First-principles data

According to DFT-r2SCAN, Ru3Ti on amorphous HfO2 (remark: a learned potential made the glass; this method failed a lab check: effective work function on HfO₂) has a WF_eff of 4.098 eV.
At the DFT-r2SCAN level, Ag$_{3}$In on amorphous HfSiO$_{4}$ (remark: a learned potential made the glass; this method failed a lab check: effective work function on HfO₂) shows a WF_eff of 4.177 eV.
According to DFT-r2SCAN, largely disordered Sr$_{3}$Ag on amorphous HfO$_{2}$, interfacial oxygen 4.5 nm⁻² (remark: a learned potential made the glass; this method failed its lab check) has a WF_eff of 3.461 eV.
According to DFT-r2SCAN, Ti$_{3}$Si on amorphous HfSiO$_{4}$ (remark: a learned potential made the glass; this method failed a lab check: effective work function on HfO₂) has a WF_eff of 4.001 eV.
According to DFT-r2SCAN, largely disordered Ca on amorphous ZrO$_{2}$, interfacial oxygen 7 nm⁻² (remark: a learned potential made the glass; this method failed its lab check) has a WF_eff of 3.416 eV.
At the DFT-r2SCAN level, AlSn on amorphous HfO2 (remark: a learned potential made the glass; this method failed a lab check: effective work function on HfO₂) shows a WF_eff of 3.583 eV.
At the DFT-r2SCAN level, CaNb on amorphous SiO$_{2}$ (remark: a learned potential made the glass) shows a WF_eff of 2.982 eV, a separated-electrode WF of 2.731 eV and an unrelaxed W$_{ad}$ of 2.747 J m⁻².
According to DFT-r2SCAN, crystalline NbTc on amorphous HfO$_{2}$ (remark: a learned potential made the glass; this method failed its lab check) has a WF_eff of 3.961 eV.
At the DFT-r2SCAN level, Ir$_{3}$Sb on amorphous SiO$_{2}$ (remark: a learned potential made the glass) shows a WF_eff of 4.688 eV, a separated-electrode WF of 4.511 eV and an unrelaxed W$_{ad}$ of 0.237 J m⁻².
According to DFT-r2SCAN, largely disordered PbW on amorphous HfO$_{2}$, interfacial oxygen 7 nm⁻² (remark: a learned potential made the glass; this method failed its lab check) has a WF_eff of 4.584 eV.
At the DFT-r2SCAN level, crystalline TaWN$_{2}$ on amorphous HfO$_{2}$, interfacial oxygen 4.5 nm⁻² (remark: a learned potential made the glass; this method failed its lab check) shows a WF_eff of 4.690 eV.
According to DFT-r2SCAN, HfMo on amorphous SiO2 (remark: a learned potential made the glass) has a WF_eff of 3.769 eV, a separated-electrode WF of 3.488 eV and an unrelaxed W$_{ad}$ of 3.147 J m⁻².